Simulation summary

formula	case	method	remark	ε_vert(+2→+1) − E_VBM(GaN) [eV]	E_relax after vertical transition (+2 → +1) [eV]	mass-weighted structural difference between the equilibrium geometries in charge states +2 and +1 [amu^½ Å]
N vacancy near the Si3N4/GaN interface, polar faces of GaN	GaN(000-1)/a-Si3N4, N face, interface 2, 2.2 Å into a-Si3N4, site coordinated by 3 Si	HSE	one site in one model; a metastable level; its rebonding leaves an atom further out short of a bond; not converged with the cell's size; this method missed its lab check; includes rebonding	2.53	1.40	2.4